Simulation summary

polar orthorhombic (Pca21) ZrO₂ with Ba on 3.12% of the cation sites and Nb on 6.25% of the cation sites, zero external stress, one special quasi-random Zr₂₉Nb₂BaO₆₄ cell, domain-wall-free switching with interchange of the spacer and polar layers by LDA (remark: the same calculation in r2SCAN+rVV10 missed its lab check; real films switch at far lower fields) -> homogeneous-switching coercive field from the path's steepest slope, forward 9.4 MV/cm, intrinsic coercive field from max. dE/dP along the path, backward switching 9.4 MV/cm
polar orthorhombic (Pca21) Hf₀.₂₅Zr₀.₇₅O₂ with La on 6.25% of the cation sites and compensating vacancies on 1.56% of the O sites, unstressed, one Zr₂₃Hf₇La₂O₆₃ SQS, uniform polarization inversion, polar → tetragonal → reversed polar by LDA (remark: the same calculation in r2SCAN+rVV10 missed its lab check; real films switch at far lower fields) -> homogeneous-switching coercive field from the path's steepest slope, forward 10.0 MV/cm, intrinsic coercive field from max. dE/dP along the path, backward switching 5.7 MV/cm
polar orthorhombic (Pca21) HfO₂ with Ho on 12.5% of the cation sites and compensating vacancies on 3.12% of the O sites, unstressed, one Hf₂₈Ho₄O₆₂ SQS, uniform polarization inversion, SA-type oxygen displacement across the cation planes, Pbcm structure on the path by r2SCAN (remark: the same calculation in r2SCAN+rVV10 missed its lab check; real films switch at far lower fields) -> homogeneous-switching coercive field from the path's steepest slope, forward 24.2 MV/cm, intrinsic coercive field from max. dE/dP along the path, backward switching 30.6 MV/cm
wurtzite AlN doped with Si (6.25% of cation sites), charge-compensated by cation vacancies (2.08% of cation sites), (0001) layer under equibiaxial strain of -3%, one Al₄₄Si₃N₄₈ special quasi-random cell, domain-wall-free polarity inversion through the h-BN-like layered structure by LDA (remark: the same calculation in r2SCAN+rVV10 missed its lab check; real films switch at far lower fields) -> homogeneous-switching coercive field from the path's steepest slope, forward 47.8 MV/cm, intrinsic coercive field from max. dE/dP along the path, backward switching 48.1 MV/cm
polar orthorhombic (Pca21) Hf0.5Zr0.5O2 with Lu on 6.25% of the cation sites and compensating vacancies on 1.56% of the O sites, (111) film at 0% biaxial strain, one quasi-random Hf15Zr15Lu2O63 cell, uniform polarization reversal through the tetragonal structure by LDA (remark: the same calculation in r2SCAN+rVV10 missed its lab check; probably an upper bound; real films switch at far lower fields) -> homogeneous-switching coercive field from the path's steepest slope, forward 10.1 MV/cm, intrinsic coercive field from max. dE/dP along the path, backward switching 9.8 MV/cm
polar orthorhombic (Pca21) Hf₀.₂₅Zr₀.₇₅O₂ with Ga on 12.5% of the cation sites and compensating vacancies on 3.12% of the O sites, unstressed, one Zr₂₁Hf₇Ga₄O₆₂ SQS, uniform polarization inversion, SA-type oxygen displacement across the cation planes, Pbcm structure on the path by r2SCAN+rVV10 (remark: this method missed its lab check; the polar phase is strongly distorted; includes an atom's hop to another site; real films switch at far lower fields) -> homogeneous-switching coercive field from the path's steepest slope, forward 16.8 MV/cm, intrinsic coercive field from max. dE/dP along the path, backward switching 13.3 MV/cm
polar orthorhombic (Pca21) ZrO₂ with Ba on 6.25% of the cation sites and Ta on 12.5% of the cation sites, unstressed, one Zr₂₆Ta₄Ba₂O₆₄ SQS, uniform polarization inversion, SA-type oxygen displacement across the cation planes, Pbcm structure on the path by PBEsol (remark: the same calculation in r2SCAN+rVV10 missed its lab check; real films switch at far lower fields) -> homogeneous-switching coercive field from the path's steepest slope, forward 12.8 MV/cm, intrinsic coercive field from max. dE/dP along the path, backward switching 14.6 MV/cm
ZnO (wurtzite), Cd content 25% of cation sites, (0001) layer under equibiaxial strain of -3%, one Zn₃₆Cd₁₂O₄₈ special quasi-random cell, domain-wall-free polarity inversion through the h-BN-like layered structure by r2SCAN (remark: the same calculation in r2SCAN+rVV10 missed its lab check; real films switch at far lower fields) -> homogeneous-switching coercive field from the path's steepest slope, forward 43.1 MV/cm, intrinsic coercive field from max. dE/dP along the path, backward switching 42.3 MV/cm
polar orthorhombic (Pca21) ZrO2 with Sr on 3.12% of the cation sites and Mo on 3.12% of the cation sites, stress-free, one quasi-random Zr30SrMoO64 cell, uniform polarization reversal with the polar and spacer layers swapping roles by LDA (remark: the same calculation in r2SCAN+rVV10 missed its lab check; real films switch at far lower fields) -> homogeneous-switching coercive field from the path's steepest slope, forward 8.3 MV/cm, intrinsic coercive field from max. dE/dP along the path, backward switching 8.0 MV/cm
polar orthorhombic (Pca21) Hf₀.₇₅Zr₀.₂₅O₂ with Ti on 3.12% of the cation sites, unstressed, one Hf₂₃Zr₈TiO₆₄ SQS, uniform polarization inversion, polar → tetragonal → reversed polar by r2SCAN (remark: the same calculation in r2SCAN+rVV10 missed its lab check; real films switch at far lower fields) -> homogeneous-switching coercive field from the path's steepest slope, forward 15.0 MV/cm, intrinsic coercive field from max. dE/dP along the path, backward switching 14.8 MV/cm
w-AlN with 6.25% O on the anion sublattice and 2.08% compensating vacancies on the cation sublattice, (0001) film at -1% biaxial strain, Al47N45O3 cell, uniform polarization reversal through the layered hexagonal structure by PBEsol (remark: the same calculation in r2SCAN+rVV10 missed its lab check; real films switch at far lower fields) -> homogeneous-switching coercive field from the path's steepest slope, forward 39.6 MV/cm, intrinsic coercive field from max. dE/dP along the path, backward switching 39.6 MV/cm
polar orthorhombic (space group No. 29) HfO₂ co-substituted with Gd (12.5% of cation sites) and Si (6.25% of cation sites) plus compensating O-site vacancies (3.12% of O sites), unstressed, one Hf₂₆Gd₄Si₂O₆₂ SQS, uniform polarization inversion, SA-type oxygen displacement across the cation planes, Pbcm structure on the path by r2SCAN (remark: the same calculation in r2SCAN+rVV10 missed its lab check; the polar phase is strongly distorted; real films switch at far lower fields) -> homogeneous-switching coercive field from the path's steepest slope, forward 23.6 MV/cm, intrinsic coercive field from max. dE/dP along the path, backward switching 31.2 MV/cm
substoichiometric polar Pca2_1 HfO₂ with uncompensated oxygen vacancies occupying 3.12% of the O sublattice, (001) film at -2% biaxial strain (Hf₃₂O₆₂ cell), homogeneous polar-to-reversed-polar path via tetragonal symmetry by LDA (remark: the same calculation in r2SCAN+rVV10 missed its lab check; real films switch at far lower fields) -> homogeneous-switching coercive field from the path's steepest slope, forward 18.8 MV/cm, intrinsic coercive field from max. dE/dP along the path, backward switching 18.8 MV/cm
polar orthorhombic (Pca21) Hf0.5Zr0.5O2 with Sr on 3.12% of the cation sites and W on 3.12% of the cation sites, stress-free, one quasi-random Hf15Zr15SrWO64 cell, uniform polarization reversal with the polar and spacer layers swapping roles by r2SCAN (remark: the same calculation in r2SCAN+rVV10 missed its lab check; real films switch at far lower fields) -> homogeneous-switching coercive field from the path's steepest slope, forward 9.5 MV/cm, intrinsic coercive field from max. dE/dP along the path, backward switching 7.9 MV/cm
polar orthorhombic (Pca21) ZrO2 with Ge on 3.12% of the cation sites and Sn on 3.12% of the cation sites, stress-free, one quasi-random Zr30GeSnO64 cell, uniform polarization reversal with oxygen crossing the cation planes, through Pbcm by LDA (remark: the same calculation in r2SCAN+rVV10 missed its lab check; real films switch at far lower fields) -> homogeneous-switching coercive field from the path's steepest slope, forward 14.7 MV/cm, intrinsic coercive field from max. dE/dP along the path, backward switching 14.8 MV/cm
Mg and Zr co-doped wurtzite AlN (8.33% and 8.33% of cation sites, respectively), (0001) layer under equibiaxial strain of 0%, one Al₄₀Mg₄Zr₄N₄₈ special quasi-random cell, domain-wall-free polarity inversion through the h-BN-like layered structure by r2SCAN (remark: the same calculation in r2SCAN+rVV10 missed its lab check; real films switch at far lower fields) -> homogeneous-switching coercive field from the path's steepest slope, forward 29.5 MV/cm, intrinsic coercive field from max. dE/dP along the path, backward switching 28.8 MV/cm
wurtzite Al₀.₇₅Sc₀.₂₅N doped with Zr (6.25% of cation sites), charge-compensated by cation vacancies (2.08% of cation sites), (0001) layer under equibiaxial strain of -2%, one Al₃₂Sc₁₂Zr₃N₄₈ special quasi-random cell, domain-wall-free polarity inversion through the h-BN-like layered structure by LDA (remark: the same calculation in r2SCAN+rVV10 missed its lab check; real films switch at far lower fields) -> homogeneous-switching coercive field from the path's steepest slope, forward 25.2 MV/cm, intrinsic coercive field from max. dE/dP along the path, backward switching 25.0 MV/cm
polar orthorhombic (Pca21) HfO₂ with Sn on 6.25% of the cation sites, (001) epitaxial film, biaxial strain of +2%, alloy modelled by one Hf₃₀Sn₂O₆₄ SQS, spatially uniform switching where the spacer layers turn polar and the polar layers turn into spacers by PBEsol (remark: the same calculation in r2SCAN+rVV10 missed its lab check; real films switch at far lower fields) -> homogeneous-switching coercive field from the path's steepest slope, forward 36.4 MV/cm, intrinsic coercive field from max. dE/dP along the path, backward switching 28.5 MV/cm
wurtzite AlN with Mg on 16.7% of the cation sites and Hf on 16.7% of the cation sites, (0001) film at +1% biaxial strain, one quasi-random Al32Mg8Hf8N48 cell, uniform polarization reversal through the layered hexagonal structure by r2SCAN+rVV10 (remark: this method missed its lab check; real films switch at far lower fields) -> homogeneous-switching coercive field from the path's steepest slope, forward 19.8 MV/cm, intrinsic coercive field from max. dE/dP along the path, backward switching 19.3 MV/cm
polar orthorhombic (Pca21) Hf₀.₅Zr₀.₅O₂ with La on 6.25% of the cation sites and Ta on 6.25% of the cation sites, ε = 0% (biaxial), (001) film, Hf₁₄Zr₁₄La₂Ta₂O₆₄ SQS supercell, uniform P reversal, oxygen moving across the cation planes via a Pbcm structure by r2SCAN (remark: the same calculation in r2SCAN+rVV10 missed its lab check; real films switch at far lower fields) -> homogeneous-switching coercive field from the path's steepest slope, forward 16.7 MV/cm, intrinsic coercive field from max. dE/dP along the path, backward switching 16.1 MV/cm
wurtzite AlN doped with Zr (6.25% of cation sites), charge-compensated by cation vacancies (2.08% of cation sites), (0001) layer under equibiaxial strain of +3%, one Al₄₄Zr₃N₄₈ special quasi-random cell, domain-wall-free polarity inversion through the h-BN-like layered structure by LDA (remark: the same calculation in r2SCAN+rVV10 missed its lab check; real films switch at far lower fields) -> homogeneous-switching coercive field from the path's steepest slope, forward 14.0 MV/cm, intrinsic coercive field from max. dE/dP along the path, backward switching 14.0 MV/cm
polar orthorhombic (Pca21) HfO2 with In on 6.25% of the cation sites and compensating vacancies on 1.56% of the O sites, (001) film at 0% biaxial strain, one quasi-random Hf30In2O63 cell, uniform polarization reversal through the tetragonal structure by PBEsol (remark: the same calculation in r2SCAN+rVV10 missed its lab check; real films switch at far lower fields) -> homogeneous-switching coercive field from the path's steepest slope, forward 15.4 MV/cm, intrinsic coercive field from max. dE/dP along the path, backward switching 15.0 MV/cm
polar orthorhombic (Pca21) Hf₀.₂₅Zr₀.₇₅O₂ with Ti on 6.25% of the cation sites, zero external stress, one special quasi-random Zr₂₃Hf₇Ti₂O₆₄ cell, domain-wall-free switching with interchange of the spacer and polar layers by PBEsol (remark: the same calculation in r2SCAN+rVV10 missed its lab check; another path to the same state is lower; real films switch at far lower fields) -> homogeneous-switching coercive field from the path's steepest slope, forward 13.3 MV/cm, intrinsic coercive field from max. dE/dP along the path, backward switching 13.5 MV/cm
Zn and Hf co-doped wurtzite AlN (8.33% and 8.33% of cation sites, respectively), (0001) layer under equibiaxial strain of -2%, one Al₄₀Zn₄Hf₄N₄₈ special quasi-random cell, domain-wall-free polarity inversion through the h-BN-like layered structure by r2SCAN (remark: the same calculation in r2SCAN+rVV10 missed its lab check; real films switch at far lower fields) -> homogeneous-switching coercive field from the path's steepest slope, forward 41.2 MV/cm, intrinsic coercive field from max. dE/dP along the path, backward switching 40.9 MV/cm